Computed values

compound & case & method & remark & E$_{onset}$ (O K-edge, σ = 0.25 Mb) [eV] & O K-edge XAS centroid (528–548 eV) [eV] & energy position of peak 1 of 3 in the O K-edge X-ray absorption near-edge structure [eV] & E$_{peak}$ (O K-edge XAS, 2nd of 3 peaks) [eV] & O K-edge photoabsorption peak location (no. 3 of 3) [eV] \\
\hline
underdense amorphous InGaZnO$_4$ of density 4.75 g/cm³ & O atom (neighbours Zn at 1.89 Å (which has 3 O), Ga at 1.92 Å (4 O), Ga at 2.13 Å (5 O), In at 2.22 Å (5 O); 1.81 Å from the defect) at an O vacancy (charge +2; the missing O was bonded to 1 In, 1 Ga and 2 Zn; nearest metals Zn at 2.0 Å, Ga at 2.1 Å, Zn at 2.1 Å, In at 2.9 Å and Zn at 3.1 Å), 1 eV smearing, energy calibration from the experimental ZnO peak position & r2SCAN with a full core hole & such values missed their lab check; a learned potential made the glass & 532.42 & 538.84 & 533.8 & 536.9 & 545.0 \\